Calculated properties

Calculations on ordered Sn0.5Ge8.5As [R3m] with a learned potential, on slabs that it relaxed and DFT didn't yield a ⟨γ⟩_Wulff (MLIP-relaxed slabs, not DFT-relaxed) of 0.55 J/m2, a Wulff area fraction of the main facet family from slabs relaxed with a machine-learning potential but not with DFT of 68 %, an equilibrium crystal shape (ECS) flatness (slabs relaxed by ML potential, not DFT) of 4.02, an elongation of the Wulff polyhedron based on surface slabs relaxed by a machine-learned force field instead of DFT of 1 and an equilibrium morphology sphericity (slabs optimised by ML potential, not by DFT) of 0.67. With a learned potential, on slabs that it relaxed and DFT didn't, we obtain for K2Li4SrGe24P24 [P4/m] a ⟨γ⟩_Wulff (MLIP-relaxed slabs, not DFT-relaxed) of 0.47 J/m2, a Wulff area fraction of the main facet family from slabs relaxed with a machine-learning potential but not with DFT of 57 %, an equilibrium crystal shape (ECS) flatness (slabs relaxed by ML potential, not DFT) of 1, an elongation of the Wulff polyhedron based on surface slabs relaxed by a machine-learned force field instead of DFT of 2.96 and an equilibrium morphology sphericity (slabs optimised by ML potential, not by DFT) of 0.81. With a learned potential, on slabs that it relaxed and DFT didn't, we obtain for LiSr4B3N6 [Im-3m] a ⟨γ⟩_Wulff (MLIP-relaxed slabs, not DFT-relaxed) of 1.24 J/m2, a Wulff area fraction of the main facet family from slabs relaxed with a machine-learning potential but not with DFT of 84 %, an equilibrium crystal shape (ECS) flatness (slabs relaxed by ML potential, not DFT) of 1, an elongation of the Wulff polyhedron based on surface slabs relaxed by a machine-learned force field instead of DFT of 1 and an equilibrium morphology sphericity (slabs optimised by ML potential, not by DFT) of 0.98. With a learned potential, on slabs that it relaxed and DFT didn't, we obtain for KLi11Au6Sn6 [P-3m1] a ⟨γ⟩_Wulff (MLIP-relaxed slabs, not DFT-relaxed) of 0.66 J/m2, a Wulff area fraction of the main facet family from slabs relaxed with a machine-learning potential but not with DFT of 41 %, an equilibrium crystal shape (ECS) flatness (slabs relaxed by ML potential, not DFT) of 1.67, an elongation of the Wulff polyhedron based on surface slabs relaxed by a machine-learned force field instead of DFT of 1 and an equilibrium morphology sphericity (slabs optimised by ML potential, not by DFT) of 0.87. Calculations on Sn7O8 [F-43m] with a learned potential, on slabs that it relaxed and DFT didn't yield a ⟨γ⟩_Wulff (MLIP-relaxed slabs, not DFT-relaxed) of 0.55 J/m2, a Wulff area fraction of the main facet family from slabs relaxed with a machine-learning potential but not with DFT of 85 %, an equilibrium crystal shape (ECS) flatness (slabs relaxed by ML potential, not DFT) of 1, an elongation of the Wulff polyhedron based on surface slabs relaxed by a machine-learned force field instead of DFT of 1 and an equilibrium morphology sphericity (slabs optimised by ML potential, not by DFT) of 0.93. Calculations on In9Se8 [P-6m2] with a learned potential, on slabs that it relaxed and DFT didn't yield a ⟨γ⟩_Wulff (MLIP-relaxed slabs, not DFT-relaxed) of 0.23 J/m2, a Wulff area fraction of the main facet family from slabs relaxed with a machine-learning potential but not with DFT of 59 %, an equilibrium crystal shape (ECS) flatness (slabs relaxed by ML potential, not DFT) of 2.96, an elongation of the Wulff polyhedron based on surface slabs relaxed by a machine-learned force field instead of DFT of 1 and an equilibrium morphology sphericity (slabs optimised by ML potential, not by DFT) of 0.77. Calculations on CaN4 [I41/amd] (face: (0 0 1)) with a learned potential, on slabs that it relaxed and DFT didn't yield a ⟨γ⟩_Wulff (MLIP-relaxed slabs, not DFT-relaxed) of 0.34 J/m2, a Wulff area fraction of the main facet family from slabs relaxed with a machine-learning potential but not with DFT of 59 %, an equilibrium crystal shape (ECS) flatness (slabs relaxed by ML potential, not DFT) of 1.75, an elongation of the Wulff polyhedron based on surface slabs relaxed by a machine-learned force field instead of DFT of 1, an equilibrium morphology sphericity (slabs optimised by ML potential, not by DFT) of 0.86 and an area fraction of {001} facets in the Wulff shape (MLIP-relaxed slabs, no DFT relaxation) of 29 %. With a learned potential, on slabs that it relaxed and DFT didn't, we obtain for Zn5TeS6 [P4_2/mmc] a ⟨γ⟩_Wulff (MLIP-relaxed slabs, not DFT-relaxed) of 0.21 J/m2, a Wulff area fraction of the main facet family from slabs relaxed with a machine-learning potential but not with DFT of 76 %, an equilibrium crystal shape (ECS) flatness (slabs relaxed by ML potential, not DFT) of 6.38, an elongation of the Wulff polyhedron based on surface slabs relaxed by a machine-learned force field instead of DFT of 1 and an equilibrium morphology sphericity (slabs optimised by ML potential, not by DFT) of 0.54. With a learned potential, on slabs that it relaxed and DFT didn't, we obtain for KLiRh2Pb5 [I4/mcm] (face: (0 0 1)) a ⟨γ⟩_Wulff (MLIP-relaxed slabs, not DFT-relaxed) of 0.56 J/m2, a Wulff area fraction of the main facet family from slabs relaxed with a machine-learning potential but not with DFT of 24 %, an equilibrium crystal shape (ECS) flatness (slabs relaxed by ML potential, not DFT) of 1.21, an elongation of the Wulff polyhedron based on surface slabs relaxed by a machine-learned force field instead of DFT of 1, an equilibrium morphology sphericity (slabs optimised by ML potential, not by DFT) of 0.95 and an area fraction of {001} facets in the Wulff shape (MLIP-relaxed slabs, no DFT relaxation) of 24 %. Calculations on GdVO4 [Ia-3d] with a learned potential, on slabs that it relaxed and DFT didn't yield a ⟨γ⟩_Wulff (MLIP-relaxed slabs, not DFT-relaxed) of 1.08 J/m2, a Wulff area fraction of the main facet family from slabs relaxed with a machine-learning potential but not with DFT of 63 %, an equilibrium crystal shape (ECS) flatness (slabs relaxed by ML potential, not DFT) of 1, an elongation of the Wulff polyhedron based on surface slabs relaxed by a machine-learned force field instead of DFT of 1 and an equilibrium morphology sphericity (slabs optimised by ML potential, not by DFT) of 0.95. With a learned potential, on slabs that it relaxed and DFT didn't, we obtain for Na3SF [Im-3] a ⟨γ⟩_Wulff (MLIP-relaxed slabs, not DFT-relaxed) of 0.39 J/m2, a Wulff area fraction of the main facet family from slabs relaxed with a machine-learning potential but not with DFT of 99 %, an equilibrium crystal shape (ECS) flatness (slabs relaxed by ML potential, not DFT) of 1, an elongation of the Wulff polyhedron based on surface slabs relaxed by a machine-learned force field instead of DFT of 1 and an equilibrium morphology sphericity (slabs optimised by ML potential, not by DFT) of 0.91. With a learned potential, on slabs that it relaxed and DFT didn't, we obtain for barium bismuthate [P-1] a ⟨γ⟩_Wulff (MLIP-relaxed slabs, not DFT-relaxed) of 0.73 J/m2, a Wulff area fraction of the main facet family from slabs relaxed with a machine-learning potential but not with DFT of 28 %, an equilibrium crystal shape (ECS) flatness (slabs relaxed by ML potential, not DFT) of 1.16, an elongation of the Wulff polyhedron based on surface slabs relaxed by a machine-learned force field instead of DFT of 1.11 and an equilibrium morphology sphericity (slabs optimised by ML potential, not by DFT) of 0.92. With a learned potential, on slabs that it relaxed and DFT didn't, we obtain for KAlHfSiN4 [P2_1/m] a ⟨γ⟩_Wulff (MLIP-relaxed slabs, not DFT-relaxed) of 1.10 J/m2, a Wulff area fraction of the main facet family from slabs relaxed with a machine-learning potential but not with DFT of 34 %, an equilibrium crystal shape (ECS) flatness (slabs relaxed by ML potential, not DFT) of 1.5, an elongation of the Wulff polyhedron based on surface slabs relaxed by a machine-learned force field instead of DFT of 1.12 and an equilibrium morphology sphericity (slabs optimised by ML potential, not by DFT) of 0.84. With a learned potential, on slabs that it relaxed and DFT didn't, we obtain for YBC [Cmcm] a ⟨γ⟩_Wulff (MLIP-relaxed slabs, not DFT-relaxed) of 1.22 J/m2, a Wulff area fraction of the main facet family from slabs relaxed with a machine-learning potential but not with DFT of 85 %, an equilibrium crystal shape (ECS) flatness (slabs relaxed by ML potential, not DFT) of 1.08, an elongation of the Wulff polyhedron based on surface slabs relaxed by a machine-learned force field instead of DFT of 1.63 and an equilibrium morphology sphericity (slabs optimised by ML potential, not by DFT) of 0.83. Calculations on AgPdTe4 [P-3m1] with a learned potential, on slabs that it relaxed and DFT didn't yield a ⟨γ⟩_Wulff (MLIP-relaxed slabs, not DFT-relaxed) of 0.45 J/m2, a Wulff area fraction of the main facet family from slabs relaxed with a machine-learning potential but not with DFT of 40 %, an equilibrium crystal shape (ECS) flatness (slabs relaxed by ML potential, not DFT) of 1.05, an elongation of the Wulff polyhedron based on surface slabs relaxed by a machine-learned force field instead of DFT of 1 and an equilibrium morphology sphericity (slabs optimised by ML potential, not by DFT) of 0.92. Calculations on MgIr [P6_3/mmc] (face: (0 0 1)) with a learned potential, on slabs that it relaxed and DFT didn't yield a ⟨γ⟩_Wulff (MLIP-relaxed slabs, not DFT-relaxed) of 1.70 J/m2, a Wulff area fraction of the main facet family from slabs relaxed with a machine-learning potential but not with DFT of 25 %, an equilibrium crystal shape (ECS) flatness (slabs relaxed by ML potential, not DFT) of 1.12, an elongation of the Wulff polyhedron based on surface slabs relaxed by a machine-learned force field instead of DFT of 1, an equilibrium morphology sphericity (slabs optimised by ML potential, not by DFT) of 0.97 and an area fraction of {001} facets in the Wulff shape (MLIP-relaxed slabs, no DFT relaxation) of 16 %. Calculations on InNb3O6 [P-62m] with a learned potential, on slabs that it relaxed and DFT didn't yield a ⟨γ⟩_Wulff (MLIP-relaxed slabs, not DFT-relaxed) of 0.42 J/m2, a Wulff area fraction of the main facet family from slabs relaxed with a machine-learning potential but not with DFT of 54 %, an equilibrium crystal shape (ECS) flatness (slabs relaxed by ML potential, not DFT) of 3.73, an elongation of the Wulff polyhedron based on surface slabs relaxed by a machine-learned force field instead of DFT of 1 and an equilibrium morphology sphericity (slabs optimised by ML potential, not by DFT) of 0.71. With a learned potential, on slabs that it relaxed and DFT didn't, we obtain for Cs2MnSe2 [Pccm] a ⟨γ⟩_Wulff (MLIP-relaxed slabs, not DFT-relaxed) of 0.14 J/m2, a Wulff area fraction of the main facet family from slabs relaxed with a machine-learning potential but not with DFT of 42 %, an equilibrium crystal shape (ECS) flatness (slabs relaxed by ML potential, not DFT) of 1.01, an elongation of the Wulff polyhedron based on surface slabs relaxed by a machine-learned force field instead of DFT of 3.62 and an equilibrium morphology sphericity (slabs optimised by ML potential, not by DFT) of 0.73. With a learned potential, on slabs that it relaxed and DFT didn't, we obtain for Ir3Ge7 [Im-3m] a ⟨γ⟩_Wulff (MLIP-relaxed slabs, not DFT-relaxed) of 1.39 J/m2, a Wulff area fraction of the main facet family from slabs relaxed with a machine-learning potential but not with DFT of 90 %, an equilibrium crystal shape (ECS) flatness (slabs relaxed by ML potential, not DFT) of 1, an elongation of the Wulff polyhedron based on surface slabs relaxed by a machine-learned force field instead of DFT of 1 and an equilibrium morphology sphericity (slabs optimised by ML potential, not by DFT) of 0.96. Calculations on Cs18Br19 [P2/m] (face: (3 1 0)) with a learned potential, on slabs that it relaxed and DFT didn't yield a ⟨γ⟩_Wulff (MLIP-relaxed slabs, not DFT-relaxed) of 0.11 J/m2, a Wulff area fraction of the main facet family from slabs relaxed with a machine-learning potential but not with DFT of 65 %, an equilibrium crystal shape (ECS) flatness (slabs relaxed by ML potential, not DFT) of 3.72, an elongation of the Wulff polyhedron based on surface slabs relaxed by a machine-learned force field instead of DFT of 1.03, an equilibrium morphology sphericity (slabs optimised by ML potential, not by DFT) of 0.68 and an area fraction of {310} facets in the Wulff shape (MLIP-relaxed slabs, no DFT relaxation) of 15 %. With a learned potential, on slabs that it relaxed and DFT didn't, we obtain for CuScGaO4 [P2/m] a ⟨γ⟩_Wulff (MLIP-relaxed slabs, not DFT-relaxed) of 1.11 J/m2, a Wulff area fraction of the main facet family from slabs relaxed with a machine-learning potential but not with DFT of 35 %, an equilibrium crystal shape (ECS) flatness (slabs relaxed by ML potential, not DFT) of 1.16, an elongation of the Wulff polyhedron based on surface slabs relaxed by a machine-learned force field instead of DFT of 1 and an equilibrium morphology sphericity (slabs optimised by ML potential, not by DFT) of 0.87. Calculations on NbCo4Zn4 [I4/mmm] with a learned potential, on slabs that it relaxed and DFT didn't yield a ⟨γ⟩_Wulff (MLIP-relaxed slabs, not DFT-relaxed) of 1.79 J/m2, a Wulff area fraction of the main facet family from slabs relaxed with a machine-learning potential but not with DFT of 43 %, an equilibrium crystal shape (ECS) flatness (slabs relaxed by ML potential, not DFT) of 1, an elongation of the Wulff polyhedron based on surface slabs relaxed by a machine-learned force field instead of DFT of 1.22 and an equilibrium morphology sphericity (slabs optimised by ML potential, not by DFT) of 0.93. Calculations on V4Si9 [C222] with a learned potential, on slabs that it relaxed and DFT didn't yield a ⟨γ⟩_Wulff (MLIP-relaxed slabs, not DFT-relaxed) of 1.97 J/m2, a Wulff area fraction of the main facet family from slabs relaxed with a machine-learning potential but not with DFT of 30 %, an equilibrium crystal shape (ECS) flatness (slabs relaxed by ML potential, not DFT) of 1.3, an elongation of the Wulff polyhedron based on surface slabs relaxed by a machine-learned force field instead of DFT of 1.02 and an equilibrium morphology sphericity (slabs optimised by ML potential, not by DFT) of 0.93. Calculations on KZr2Se4 [Cmcm] with a learned potential, on slabs that it relaxed and DFT didn't yield a ⟨γ⟩_Wulff (MLIP-relaxed slabs, not DFT-relaxed) of 0.56 J/m2, a Wulff area fraction of the main facet family from slabs relaxed with a machine-learning potential but not with DFT of 37 %, an equilibrium crystal shape (ECS) flatness (slabs relaxed by ML potential, not DFT) of 1.22, an elongation of the Wulff polyhedron based on surface slabs relaxed by a machine-learned force field instead of DFT of 1.01 and an equilibrium morphology sphericity (slabs optimised by ML potential, not by DFT) of 0.90.